Computed values

Formula, Case, Functional, Remark, log10(R_W(110)/R_SiOCH) for uptake at 150 °C
"bare W(110) versus methylated amorphous SiO2 (a model of SiOCH), with 2.8 Si-CH3 and 1.4 OH per nm²", "initial uptake of tetrakis(dimethylamido)hafnium after the inhibitor trimethoxy(propyl)silane (100 Pa; a full layer wherever it stays), precursor at 10 Pa", transition-state theory on r2SCAN+rVV10 (no better than guessing on published processes), "this method missed its lab check on sticking probabilities; first steps on ideal surfaces, not a film's selectivity; one patch of a glass that a learned potential made; the slab may have a lower form; this approach missed its lab check on selectivity", -15.6